BiSbPo [P3m1]
functional: r2SCAN+rVV10
density: 8.65 g/cm³
energy above competing phases: 13 meV/atom
cohesive energy: 2.68 eV/atom
states at Fermi level: 0.037 per eV per atom

RbCaI3 [Pnma, orthorhombic]
functional: r2SCAN+rVV10
density: 4.12 g/cm³
energy above competing phases: -18 meV/atom
cohesive energy: 3.30 eV/atom